- pristine Cu(110) after an uptake of 11.2 S atoms nm⁻², recoil ejection of S from the surface, 6.542 eV S recoil perpendicular to and away from the surface, outermost site, 4 S–Cu surface bonds, cell area 0.72 nm², 0 K, one run: r2SCAN molecular dynamics restoring force on S at 8.63 fs 2.55 eV/Å, restoring force on S at 18.4 fs 3.24 eV/Å, restoring force on S at 28.12 fs 2.47 eV/Å, restoring force on S at 42.51 fs 1.63 eV/Å, restoring force on S at 60.71 fs 0.91 eV/Å, restoring force on S at 79.16 fs 0.47 eV/Å